DFT results

monoclinic HfO2 (P21/c), Ba on Hf's site next to Lu on Hf's site
functional: r2SCAN meta-GGA
remark: the host may rearrange around Ba_Hf–Lu_Hf(-1); the host may rearrange around Ba_Hf(0)
binding energy (positive if they attract) (Ba_Hf(0) + Lu_Hf(-1) → Ba_Hf–Lu_Hf(-1)): 0.31 eV

β-Ga₂O₃, substitutional lithium on the gallium site paired with substitutional lithium on the gallium site
functional: PBE0
remark: Li_Ga–Li_Ga(-4) may not be converged
binding energy (positive if they attract) (Li_Ga(-2) + Li_Ga(-2) → Li_Ga–Li_Ga(-4)): -1.50 eV

monoclinic ZrO₂ (P2₁/c), substitutional carbon on the oxygen site paired with substitutional aluminum on the zirconium site
functional: PBE0
binding energy (positive if they attract) (Al_Zr(-1) + C_O(+3) → Al_Zr–C_O(+2)): 2.64 eV
binding energy (positive if they attract) (Al_Zr(-1) + C_O(+2) → Al_Zr–C_O(+1)): 2.41 eV
binding energy (positive if they attract) (Al_Zr(-1) + C_O(-2) → Al_Zr–C_O(-3)): -0.33 eV

cuprite Cu₂O, substitutional zinc on the copper site paired with substitutional zinc on the copper site
functional: HSE06 hybrid DFT
remark: the host may rearrange around Zn_Cu–Zn_Cu(-1)
binding energy (positive if they attract) (Fermi level at the conduction band's bottom): 0.99 eV

HfZrO4 (Pc), Al on Zr's site next to a vacancy of O, an ordered alloy
functional: r2SCAN meta-GGA
binding energy (positive if they attract) (Al_Zr(0) + v_O(+2) → Al_Zr–v_O(+2)): 0.89 eV
binding energy (positive if they attract) (Al_Zr(-1) + v_O(+2) → Al_Zr–v_O(+1)): 1.10 eV
binding energy (positive if they attract) (Al_Zr(-1) + v_O(+1) → Al_Zr–v_O(0)): 0.84 eV
binding energy (positive if they attract) (Al_Zr(-1) + v_O(0) → Al_Zr–v_O(-1)): 0.32 eV
binding energy (positive if they attract) (Al_Zr(-1) + v_O(-2) → Al_Zr–v_O(-3)): -0.43 eV

alpha-quartz SiO2 (P3221), Mg on Si's site next to interstitial F
functional: HSE06 hybrid DFT
remark: Mg_Si–F_i(-3) may not be converged; Mg_Si–F_i can rearrange into a lower defect; F_i can rearrange into a lower defect
binding energy (positive if they attract) (Fermi level at the conduction band's bottom): -1.21 eV

β-Si₃N₄ (P6₃/m), oxygen interstitial paired with substitutional carbon on the silicon site
functional: PBE0
remark: C_Si–O_i(0) can rearrange into a lower defect; C_Si–O_i can rearrange into a lower defect
binding energy (positive if they attract) (C_Si(0) + O_i(0) → C_Si–O_i(0)): 1.55 eV

alpha-Al2O3 (R-3c), Si on Al's site next to Ti on Al's site
functional: PBE0
remark: some electrons of Si_Al(-2) may be the host's own
binding energy (positive if they attract) (Si_Al(-2) + Ti_Al(-1) → Si_Al–Ti_Al(-3)): -0.08 eV

4H-SiC, fluorine interstitial paired with substitutional germanium on the silicon site
functional: r2SCAN meta-GGA
binding energy (positive if they attract) (Ge_Si(0) + F_i(+1) → Ge_Si–F_i(+1)): 0.03 eV
binding energy (positive if they attract) (Ge_Si(0) + F_i(-1) → Ge_Si–F_i(-1)): 0.08 eV

Ga1 N1, lithium interstitial paired with substitutional arsenic on the nitrogen site
functional: HSE06 hybrid DFT
binding energy (positive if they attract) (Fermi level at the valence band's top): -0.10 eV
binding energy (positive if they attract) (Fermi level at mid-gap): 0.29 eV
binding energy (positive if they attract) (Fermi level at the conduction band's bottom): 0.29 eV
binding energy (positive if they attract) (between neutral defects): 0.29 eV

diamond cubic Si (Fd-3m), P on Si's site next to interstitial C
functional: r2SCAN meta-GGA
binding energy (positive if they attract) (P_Si(+1) + C_i(0) → P_Si–C_i(+1)): 0.28 eV
binding energy (positive if they attract) (P_Si(+1) + C_i(-1) → P_Si–C_i(0)): 0.95 eV

In1 P1, substitutional sulfur on the phosphorus site paired with substitutional beryllium on the indium site
functional: HSE06 hybrid DFT
binding energy (positive if they attract) (Be_In(-1) + S_P(+1) → Be_In–S_P(0)): 0.35 eV